Calculated properties

DFT (r2SCAN) gives CoAl2 (Fm-3m) an energy of formation of -0.19 eV/atom.
DFT-PBE gives Ce2Ti3Si4 (P21/c) an energy of formation of -0.74 eV/atom.
r²SCAN+rVV10 predicts that NbO₅P (C2) has an energy of formation of -2.71 eV/atom.
r²SCAN+D4 gives P₂S₁₈ (P1̄) an energy of formation of -0.04 eV/atom.
r²SCANh gives Sr2RuH4 (Cmcm) an energy of formation of -0.53 eV/atom.
DFT-PBE gives B₆N₄Sc₂Ti₅ (R3̄m) an energy of formation of -1.41 eV/atom.
DFT (r2SCAN) predicts that Br₄Cs₂I₂Sn (I4/mmm) has an energy of formation of -1.32 eV/atom.
DFT (r2SCAN) predicts that CoIrNi₅ (Cmcm) has an energy of formation of 0.03 eV/atom.
DFT-PBE predicts that P₃Sn₄ (R3̄m) has an energy of formation of -0.05 eV/atom.
DFT (r2SCAN) gives NaPd2Sb2 (I4/mmm) an energy of formation of -0.44 eV/atom.
DFT-PBE predicts that AsAuLa (P6₃/mmc) has an energy of formation of -0.97 eV/atom.
DFT (r2SCAN) gives AsLuMo₆S₇ (P1) an energy of formation of -0.90 eV/atom.
r²SCAN+rVV10 predicts that BrEu₃F₄I (I4mm) has an energy of formation of -3.50 eV/atom.
r²SCAN+rVV10 gives F₃MnOV (Amm2) an energy of formation of -2.89 eV/atom.
r²SCAN+U gives FeO₇Ti₂V (Cc) an energy of formation of -2.59 eV/atom.
DFT (r2SCAN) predicts that Li₄O₈PdPt₂ (C2/m) has an energy of formation of -1.26 eV/atom.
DFT (r2SCAN) predicts that Co₂LiTi (Fm3̄m) has an energy of formation of 0.06 eV/atom.
LAK predicts that LiPSr (P6₃/mmc) has an energy of formation of -1.11 eV/atom.
DFT (r2SCAN) gives Hf₂Ni₇Si₅ (I4/mmm) an energy of formation of -0.66 eV/atom.
rev-vdW-DF2 gives MoSCl (F-43m) an energy of formation of -1.03 eV/atom.
DFT (r2SCAN) gives Au₅Rb₄ (Pmmm) an energy of formation of -0.31 eV/atom.
DFT (r2SCAN) gives Ge₃O₈Zn₂ (P4₃32) an energy of formation of -1.78 eV/atom.
DFT (r2SCAN) predicts that Al₂O₄Sr (Pc) has an energy of formation of -3.22 eV/atom. Measurements on Al2O4Sr (P21) find a formation enthalpy of -2340.5 kJ/mol (298 K).
DFT (r2SCAN) predicts that AlSbSrTe₄ (P2₁/m) has an energy of formation of -0.76 eV/atom.